First-principles data

compound; space group; functional; remark; electronic thermal conductivity by Wiedemann Franz at 300 K [W/(m K)]; bulk over shear modulus; longitudinal sound speed [km/s]; transverse sound speed [km/s]; mean sound speed [km/s]; Debye temperature [K]; minimum lattice thermal conductivity [W/(m K)]
CHf₂Sb; No. 194; DFT-r2SCAN; metallic, and in good metals electrons carry most of the heat; 32; 2.46; 4.49; 2.30; 2.58; 297; 0.76